PBE+D3 gives 2H-silicon carbide (space group P6_3mc) (remark: doubtful: it includes the strain energy of another functional's geometry) a formation energy of -0.28 eV/atom. As measured, SiC (phase not stated) has a formation enthalpy of -65.3 kJ/mol (298 K). DFT (r2SCAN) gives Sc3TiO6 (space group P-62m) a formation energy of -3.43 eV/atom. DFT-PBEsol predicts that InBBi2 (space group R3m) has a formation energy of 0.56 eV/atom. AM05 predicts that Au3Sb2Sn (space group Cmmm) has a formation energy of 0.10 eV/atom.